| compound | symmetry | case | theory | remark | result |
|---|---|---|---|---|---|
| C22H17N | C2, monoclinic | at a pressure of 2 GPa | HSE06+D3 | - | maximum first-shell bond length around hydrogen 1.082 Å; volumetric change -10.70 % |
| Nb2SSe3 | P3m1 | - | r²SCAN+D3(BJ) | - | mean atomic volume 21.5 Å^3/atom |
| RuPd3Ir2Si3 | Imm2, orthorhombic | - | HSE06 | - | calculated Eg 0.00 eV |
| MoPd2 | Immm, orthorhombic | - | r2SCAN | - | ΔEf -0.09 eV atom⁻¹ |
| AuPt2CoGe2 | P-6m2 | - | PBEsol | - | density ρ 14.85 g cm⁻³; mean nearest-neighbor separation 2.543 Å; unit-cell parameter a 4.290 Å; lattice constant c 5.552 Å; average of the 3 shortest interatomic distances from the Au site 2.477 Å |
| Hf2CN4 | P-3m1, trigonal | - | PET-OMat-S+D3(BJ) (machine-learned potential) | - | wavenumber of the lowest-lying optical phonon at the Brillouin zone centre (negative if imaginary) 116.4 1/cm |
| Lu3O4Br | P4/mmm, tetragonal | - | DD-PBE0 | - | calculated Eg (direct) 3.356 eV |
| MnFe4Co2Ni | I4/mmm, tetragonal | - | r2SCAN | - | C13 137.6 GPa; C33 262.1 GPa; C44 121.0 GPa; max. atomic spin moment ms 2.994 μB; orbital magnetic moment μL of the most magnetic species 0.043 μB; isotropic Poisson ratio (VRH) 0.278 |
| Ti2ZnGa3 | Cmmm, orthorhombic | uniaxial strain ∥ [100]: -0.5% | r2SCAN | - | maximum first-shell bond length around titanium 2.920 Å; average transverse strain 0.136 % |
| BaSrMg2Si2 | P4mm | -1.2% uniaxial strain along [100] | BEEF-vdW | - | mean atomic volume 27.0 Å^3/atom |
| SiPtGe | Pnma, orthorhombic | - | PET-OMat-S (machine-learned potential) | doubtful: it relaxed to a cell whose proportions differ from the given one's by over 8% | ΔEf -0.30 eV atom⁻¹ |
| C6H10Cl4N4Sn | P-1, triclinic | - | r²SCAN+D3(BJ) | - | mean atomic volume 13.4 Å^3/atom |
| Fe5Ge2 | Ibam | -2% biaxial strain in the (001) plane | HSE06 | - | mean density of states in a window of roughly ±0.4 eV centred on EF 0.370 states/eV per atom; spin polarization near the Fermi level -37.01 %; max. atomic spin moment ms 2.898 μB |
| Sb2Ir2O7 | Fd-3m | - | r2SCAN | - | mean atomic volume 12.0 Å^3/atom |
| Ga7AlTe8 | P3m1, trigonal | using the Ga7AlSe8 cell parameters | r²SCAN+D3(BJ) | - | mean nearest-neighbor separation 2.458 Å; average of the 3 shortest interatomic distances from the Te site 2.558 Å |
| VOBr2 | Immm, orthorhombic | ferromagnetically ordered | HSE06+D3(BJ) | - | total magnetic moment per atom 0.25 Bohr magnetons per atom |